{"compound": "CrMgO₄", "space_group": "Cmcm", "method": "r2SCAN+rVV10", "W_ad on Au(111) (r²SCAN+rVV10) [J/m²]": 0.48, "interfacial energy γ with the gold (111) surface calculated using r2SCAN+rVV10 [J/m²]": 1.42, "W_ad/W_coh with Au(111) (r²SCAN+rVV10)": 0.20}
{"compound": "Pb2CrO5", "space_group": "C2/m", "method": "r2SCAN+rVV10", "W_ad on Au(111) (r²SCAN+rVV10) [J/m²]": 0.51, "interfacial energy γ with the gold (111) surface calculated using r2SCAN+rVV10 [J/m²]": 1.13, "W_ad/W_coh with Au(111) (r²SCAN+rVV10)": 0.22}